Calculated properties

At the G0W0 from r2SCAN (with r2SCAN's spin-orbit coupling added) level, CaBi2Ta2O9 (space group I4/mmm) shows a calculated least direct gap by G0W0 with spin-orbit coupling of 3.68 eV and a calculated excess of the least direct gap over the band gap by G0W0 with spin-orbit coupling of 0.53 eV.
At the DFT-r2SCAN level, the (21-30) surface of Y2CTe (space group P6_3/mmc, no. 194) shows a surface energy of 0.90 J/m².
At the DFT-r2SCAN level, Rh12Sc2P7 (space group P-6, no. 174) shows a net moment of 0.00 μB per atom.
At the DFT-r2SCAN level, epsilon-Al8Fe5 shows a density of 4.82 g/cm³, an energy above competing phases of 44 meV/atom, a cohesive energy of 4.22 eV/atom and a states at Fermi level of 0.39 per eV per atom.
According to r2SCAN+rVV10, CuY3GeSe7 (space group P6_3, no. 173) has an energy of formation of -1.50 eV per atom.
At the r2SCAN+U level, AgNi2TeO6 (space group P1) shows a volume of 11.3 Å³ per atom.
According to PBEsol, with HSE06's band energies, CeBaN2 (space group P6_3/mmc, no. 194) has a weighted electron mobility, the mobility times the density-of-states mass to the power 3/2 of 120 cm²/(V s), a weighted hole mobility, the mobility times the density-of-states mass to the power 3/2 of 89 cm²/(V s), a hole mobility in the basal plane, where the crystal is tetragonal, trigonal or hexagonal of 56 cm²/(V s), an electron mobility along c, where the crystal is tetragonal, trigonal or hexagonal of 100 cm²/(V s) and an ambipolar mobility of 72 cm²/(V s).
At the r2SCAN+rVV10 level, CaBe2Ge2-type Ir2GdSi2 shows a net moment of 0.00 μB per atom.
At the DFT-r2SCAN level, CoFeSi (space group Pnma, no. 62) shows a mean ε2 of the transitions between bands from 800 to 2500 nm of 26.0, a mean absorption of a small sphere in water from 700 to 1350 nm of 6.3 μm² per μm³ and a mean absorption of a small sphere in water from 400 to 700 nm of 16.2 μm² per μm³.
According to DFT-r2SCAN, CdAg2SiS4 (space group Pc, no. 7) has a volume of 22.3 Å³ per atom.
According to HSE06, with r2SCAN's spin-orbit correction, příbramite (CuSbSe2) (space group Pnma) has a calculated band gap in the photodiode of 1.17 eV.
At the strained cells' levels (r2SCAN, without spin-orbit coupling) level, ordered ZnTe0.5Se0.5 (space group I-42d, no. 122) shows a holes' deformation potential of 1.9 eV.
At the r2SCAN+rVV10 level, arsenic(V) sulfide (As2S5) (space group Fdd2, no. 43) shows a bulk modulus of 14 GPa.
According to r2SCAN+rVV10, RePbO4Cl (space group Pmn2_1, no. 31) has a net moment of 0.00 μB per atom.
At the DFT-r2SCAN level, C14 Laves phase ScTc2 (space group P63/mmc) shows a density of 7.95 g/cm³, an energy above competing phases of -109 meV/atom, a cohesive energy of 5.83 eV/atom and a states at Fermi level of 1.04 per eV per atom.
At the r2SCAN+rVV10 level, the (110) surface of InAu2Mg7 (space group P4/mmm, no. 123) shows a surface energy of 0.91 J/m².
At the r2SCAN+rVV10 level, diphosphorus pentaselenide (P2Se5) (space group P2_1/c, no. 14) shows a shear modulus of 8 GPa and a Young's modulus of 21 GPa.
According to DFT-r2SCAN, the (100) surface of HfBa2S4 (space group I4/mmm, no. 139) has a surface energy of 0.55 J/m².
According to r2SCAN+rVV10, Sn2ZnLa3 (space group Cmcm, no. 63) has an energy of formation of -0.75 eV per atom.
According to DFT-r2SCAN, the (112) surface of Bi2O2Te (space group I4/mmm) has a surface energy of 0.38 J/m².
At the DFT-r2SCAN level, the (0001) surface of Sc2SiI2 (space group R-3m, no. 166) shows a surface energy of 0.03 J/m².
At the DFT-r2SCAN level, the (111) surface of AuCu3-type Pt3Y shows a work function of 4.34 eV.
According to DFT-r2SCAN, the (112) surface of Au3Pd4Mn (space group I4/mmm, no. 139) has a work function of 4.89 eV.
At the strained cells' stresses (r2SCAN+rVV10) level, CsIn5S8 (space group C2/m) shows a longitudinal modulus, as AMSET was given it of 72 GPa.
According to r2SCAN+rVV10, rhombohedral molybdenum diboride has a net moment of 0.00 μB per atom.
According to PBEsol, with HSE06's band energies, hexagonal trilithium antimonide (carriers: electrons) has an acoustic phonons' share of the electrons' resistance, to the nearest 5% of 15 % and an electrons' density-of-states mass on HSE06's bands of 0.45 mₑ.
According to r2SCAN+rVV10, Sc5GeTe4 (space group I4/m, no. 87) has an energy of formation of -1.29 eV per atom.
According to Boltzmann equation in r2SCAN, barium zinc fluoride (BaZnF4) (space group Cmc2_1, no. 36) has a mean width of the phonons, as a share of their frequency, at 300 K by the Boltzmann equation in r2SCAN of 10.40 %.
According to r2SCAN+rVV10, the (102) surface of ZnBa2Se3 (space group Pnma, no. 62) has a surface energy of 0.67 J/m².
At the r2SCAN, from the optical spectrum level, InNb2B (space group P6_3/mmc, no. 194) (wavelength: 633, thickness: 10) shows a plasma energy of the free electrons of 2.99 eV.
At the DFT-r2SCAN level, the (103) surface of LiGeBO4 (space group I-4, no. 82) (remark: may be polar) shows a surface energy of 1.66 J/m².
According to r2SCAN+rVV10, PdSr2 (space group Pnma, no. 62) has a shear modulus of 10 GPa and a Young's modulus of 28 GPa.